Simulation summary

1. Fe$_{4}$Co$_{3}$Ni (#47): EAM (force field) min. optical phonon freq. at Γ (imag. as negative) 53.60 cm-1
2. RbGaTe$_{2}$ (#40): DFT-PBEsol min. optical phonon freq. at Γ (imag. as negative) 21.90 cm-1
3. CsCdSb (P63mc): MACE-MPA-0 (machine-learned potential) min. optical phonon freq. at Γ (imag. as negative) 11.18 cm-1
4. Y2NiPdSi (Imm2): PET-OMat-S (machine-learned potential) min. optical phonon freq. at Γ (imag. as negative) 109.4 cm-1
5. Ba$_{2}$Ag$_{2}$ZnO$_{2}$Se$_{2}$ (#139): DFT-PBEsol min. optical phonon freq. at Γ (imag. as negative) 53.92 cm-1
6. NaAcFeH$_{6}$ (#156): DFT-PBEsol min. optical phonon freq. at Γ (imag. as negative) 144.4 cm-1
7. CaZnTeSO$_{8}$ (#156): PET-OMat-S (machine-learned potential) min. optical phonon freq. at Γ (imag. as negative) -151.7 cm-1
8. W$_{4}$C$_{3}$ (#166): DFT-PBEsol min. optical phonon freq. at Γ (imag. as negative) 74.73 cm-1
9. Nb2WAl12 (Cm): PET-OMat-S (machine-learned potential) min. optical phonon freq. at Γ (imag. as negative) 62.88 cm-1
10. ordered Sn$_{3}$Al$_{0.5}$Ga$_{0.5}$N (#38): SevenNet-0 (machine-learned potential) (remark: doubtful: it relaxed to a cell whose proportions differ from the given one's by over 8%) min. optical phonon freq. at Γ (imag. as negative) -218.6 cm-1
11. MgGa$_{2}$SnN$_{4}$ (#25): SevenNet-l3i5 (machine-learned potential) min. optical phonon freq. at Γ (imag. as negative) 125.2 cm-1
12. TiRuNiSi$_{3}$ (#160): PET-OMat-S (machine-learned potential) min. optical phonon freq. at Γ (imag. as negative) 121.0 cm-1
13. La$_{2}$Mn$_{2}$Al$_{2}$C (#12): MACE-MPA-0 (machine-learned potential) min. optical phonon freq. at Γ (imag. as negative) 85.67 cm-1
14. Ca$_{3}$LaS$_{4}$ (#65): PET-OMAD-S (machine-learned potential) min. optical phonon freq. at Γ (imag. as negative) 102.5 cm-1
15. MoPd$_{9}$Au$_{2}$ (#139): MACE-MPA-0 (machine-learned potential) min. optical phonon freq. at Γ (imag. as negative) 57.76 cm-1
16. Ru$_{3}$CuAl$_{4}$ (#47): PET-OMat-S (machine-learned potential) min. optical phonon freq. at Γ (imag. as negative) 117.6 cm-1
17. K$_{4}$MgAsP (#160): PET-OMat-S (machine-learned potential) min. optical phonon freq. at Γ (imag. as negative) 48.81 cm-1
18. Pt$_{2}$PdSi$_{2}$ (#127): PET-OMat-S (machine-learned potential) min. optical phonon freq. at Γ (imag. as negative) 41.50 cm-1
19. YPb$_{3}$ (#221): PET-MAD-S 1.6 (machine-learned potential) min. optical phonon freq. at Γ (imag. as negative) 58.77 cm-1
20. Ta$_{3}$CoNi$_{2}$Si$_{3}$ (#156): SevenNet-0 (machine-learned potential) min. optical phonon freq. at Γ (imag. as negative) 46.20 cm-1
21. KYFeCl6 (P312): PET-OMat-S (machine-learned potential) min. optical phonon freq. at Γ (imag. as negative) 54.50 cm-1
22. HfPtSSe$_{3}$ (#6): BEEF-vdW min. optical phonon freq. at Γ (imag. as negative) 62.49 cm-1
23. VTaS$_{4}$ (#13): DFT-r2SCAN min. optical phonon freq. at Γ (imag. as negative) -75.74 cm-1
24. anatase (TiO$_{2}$): DFT-PBEsol min. optical phonon freq. at Γ (imag. as negative) 139.6 cm-1, mean high-frequency relative permittivity 6.716, polarization-averaged long-wavelength refractive index 2.591, birefringence Δn (n$_{e}$ − n$_{o}$) -0.113; vs expt.: electronic permittivity 6.25 (anatase, single crystal, from square of refractive index), refractive index 2.6 (anatase, at 589 nm, natural mineral), size of the birefringence 0.073 (anatase, at 589 nm)
25. Sc$_{6}$Ru$_{3}$Pd$_{2}$ (#71): DFT-HSE06 min. optical phonon freq. at Γ (imag. as negative) 87.64 cm-1
26. CuV$_{2}$O$_{6}$ (#38): MACE-MPA-0+D3(BJ) (machine-learned potential) min. optical phonon freq. at Γ (imag. as negative) 50.07 cm-1
27. Mg4S2SeTe (P3m1), +1% biaxial strain in the (0001) plane: DFT-PBEsol min. optical phonon freq. at Γ (imag. as negative) 36.19 cm-1, mean high-frequency relative permittivity 4.779, polarization-averaged long-wavelength refractive index 2.186
28. LiTaSe$_{3}$ (#161): MACE-MPA-0 (machine-learned potential) min. optical phonon freq. at Γ (imag. as negative) 28.96 cm-1
29. CoPt (P-3m1): PET-OMat-S (machine-learned potential) min. optical phonon freq. at Γ (imag. as negative) 49.28 cm-1
30. Pt$_{3}$Ir$_{2}$CuAl$_{6}$ (#65): PET-OMat-S (machine-learned potential) min. optical phonon freq. at Γ (imag. as negative) 61.53 cm-1
31. 1T-HfTe2 (P-3m1): DFT (LDA) min. optical phonon freq. at Γ (imag. as negative) 106.3 cm-1
32. B$_{6}$As$_{5}$Sb (#8): PET-OMAD-S (machine-learned potential) min. optical phonon freq. at Γ (imag. as negative) 92.30 cm-1